DFT results

| crystal | space group | method | ΔE_f [eV/atom] | experimental value |
|---|---|---|---|---|
| Ni₂B | I4/mcm, #140 | SevenNet-0 (machine-learned potential) | -0.3 | formation enthalpy -63.8 kJ/mol (tetragonal, 298 K) |
| TaSnS4 | P2/m | LDA | -0.8 | - |